At the r2SCAN+rVV10 level, In7SnBi5 (No. 8) shows an average volume per atom of 29.6 Å³/atom. According to r²SCAN, LaScGa2 (No. 123) has an average volume per atom of 22.4 Å³/atom. According to r2SCAN+U, Li4Cr3V3W2O16 (No. 1) has an average volume per atom of 10.2 Å³/atom. At the r2SCAN+rVV10 level, C14H28N2O8 (P-1) shows an average volume per atom of 7.7 Å³/atom. At the r2SCAN+rVV10 level, Mn2NbTe3 (No. 11) shows an average volume per atom of 26.7 Å³/atom. At the r2SCAN+U level, Li4Fe2O5 (No. 65) shows an average volume per atom of 9.2 Å³/atom. According to r2SCAN+rVV10, Cs4TlSbCl12 (I41/amd) has an average volume per atom of 30.4 Å³/atom. At the r²SCAN level, Sr6Ag3Ge5 (No. 8) shows an average volume per atom of 27.1 Å³/atom. According to r²SCAN, HfTiCu (No. 107) has an average volume per atom of 16.9 Å³/atom. According to r2SCAN+rVV10, C13H12Cl2O6Zn (No. 2) has an average volume per atom of 10.6 Å³/atom. According to r2SCAN+rVV10, SbAs3 (No. 166) has an average volume per atom of 24.6 Å³/atom. According to r²SCAN, CuAu3GaAl (No. 11) has an average volume per atom of 16.1 Å³/atom. At the r²SCAN level, SrAgAuZn (No. 160) shows an average volume per atom of 23.8 Å³/atom. According to r²SCAN, ZrPdZn (No. 71) has an average volume per atom of 16.6 Å³/atom. According to r²SCAN, CaTcF6 (No. 148) has an average volume per atom of 16.0 Å³/atom. At the r²SCAN level, LiAgPa2S6 (R3) shows an average volume per atom of 23.3 Å³/atom.